compound, symmetry, system, theory, remark, result, experiment
wurtzite indium(III) nitride, -, "uniaxial ε_[11-20] = -2.4%, ε_⊥ = 0", r²SCAN, doubtful: the gap is so narrow that the bands may be crossed or inverted, calculated band-gap energy 0.04 eV, "unstrained InN (wurtzite, P63mc): band gap = 0.7 eV (298 K, approximate)"
BaNi2O7Sn2, No. 139, -, SevenNet-0 (machine-learned potential), not the ground state, average volume per atom 12.7 Å³ per atom, -
LaYCu4, F-43m, -, SevenNet-0 (machine-learned potential), -, bulk modulus B_0 78 GPa, -
AgLi2NaO4Zr, No. 8, -, r²SCAN, -, ΔE_f -2.19 eV/atom, -